Calculations on V_O defect in the interface region of a-Y₂O₃ on a-SiO₂ (0.7 Å into the amorphous Y2O3 from interface 1, total charge 0, reaction: the O vacancy + H2 → 2 H on its cations) with RPBE (remark: one path at one site in one model; the H2 is bound to the site; the start is hardly a minimum; not checked against measurements) yield an IS energy referenced to the separated reactants, neutral site and gas-phase H₂ of 1.15 eV.